First-principles data

Q: What does r2SCAN give for Zr(AsO4)F (C2/m)?
A: The electron mass (at 5° from [10−1]) is 1.3 m_e, the electron mass (at 14° from [101]) is 1.9 m_e and the electron mass (along b) is 2.6 m_e.

Task: estimate the r2SCAN result for orthorhombic NbW₆Mo₅ (Immm, orthorhombic).
Answer: energy of formation -0.02 eV/atom

Task: estimate the r2SCAN result for monoclinic Ba₂Rh₂Ge (C2/c, monoclinic).
Answer: states at the Fermi level per eV per atom of its element (Ba 5d) 0.43, states at the Fermi level per eV per atom of its element (Rh 4d) 0.61, states at the Fermi level per eV per atom of its element (Ge 4s) 0.058 and states at the Fermi level per eV per atom of its element (Ge 4p) 0.79

Task: estimate the r2SCAN+rVV10 result for orthorhombic NbO₂I (Pnma, orthorhombic).
Answer: energy above hull 0.0 meV/atom, cohesive energy 5.71 eV/atom, density 5.42 g/cm³ and formation energy with spin-orbit coupling -2.230 eV/atom

Task: estimate the HSE06 result for monoclinic HoErNCl₃ (C2/m, monoclinic) (remark: 4f levels left out).
Answer: calculated least direct gap 3.80 eV

Q: What does HSE06 give for hexagonal BePo (beryllium polonide) (P6₃mc, hexagonal)?
A: The calculated least direct gap is 2.47 eV, the calculated band gap with spin-orbit coupling is 1.51 eV and the calculated least direct gap with spin-orbit coupling is 1.61 eV.

Task: estimate the r2SCAN+rVV10 result for tetragonal Ac₂SnO₂ (I4/mmm, tetragonal).
Answer: mean Bader basin volume (Ac) 25.1 Å³, mean Bader basin volume (Sn) 50.6 Å³ and mean Bader basin volume (O) 14.4 Å³

Task: estimate the r2SCAN result for tetragonal La₂ScPd₂ (P4/mbm, tetragonal).
Answer: states at the Fermi level per eV per atom of its element (La 5d) 1.35, states at the Fermi level per eV per atom of its element (La 4f) 0.14, states at the Fermi level per eV per atom of its element (Sc 3d) 1.55 and states at the Fermi level per eV per atom of its element (Pd 4d) 0.13

Q: What does r2SCAN+rVV10 give for triclinic C₁₇H₁₃BF₂N₂O (P1̄, triclinic)?
A: The volume is 9.3 Å³/atom.

Task: estimate the r2SCAN+U+rVV10 result for Rb2KCu2Cl7 (I4/mmm).
Answer: states at the Fermi level 0.15 per eV per atom

Task: estimate the r2SCAN+rVV10 result for orthorhombic FrPbBi (Imm2, orthorhombic).
Answer: field gradient Vzz (Pb) -41.6 ×10²¹ V/m², field gradient's asymmetry (Pb) 0.31, field gradient Vzz (Bi) 58.2 ×10²¹ V/m², field gradient's asymmetry (Bi) 0.50, quadrupole coupling size (Bi) 594 MHz and highest NQR line (Bi) 96.9 MHz

Task: estimate the r2SCAN result for NiCu (C2/m).
Answer: net moment 0.00 μB/atom

Q: What does r2SCAN+U shifted to the HSE06 gap give for rhombohedral Ti₂V(PO₄)₃ (R3̄c, rhombohedral)?
A: The refractive index at long wavelengths is 2.98, the electronic permittivity is 8.89, the refractive index at 589 nm is 1.83, the birefringence at long wavelengths is 2.516, the birefringence at 589 nm is 0.223 and the onset of direct absorption at 1 per μm is 0.41 eV.

Task: estimate the r2SCAN+rVV10 result for orthorhombic Ba₂OSe (Pmn2₁, orthorhombic).
Answer: energy of formation -2.51 eV/atom

Q: What does r2SCAN give for ZrTi2O6 (Cm)?
A: The field gradient Vzz (Zr) is 14.8 ×10²¹ V/m², the field gradient's asymmetry (Zr) is 0.17, the quadrupole coupling size (Zr) is 63.1 MHz and the highest NQR line (Zr) is 18.8 MHz.

Task: estimate the r2SCAN+rVV10 result for trigonal LuGeTe₃ (P3̄1m, trigonal).
Answer: nearest neighbours (Ge–Ge) 2.40 Å, nearest neighbours (Ge–Te) 2.59 Å and nearest neighbours (Lu–Te) 3.05 Å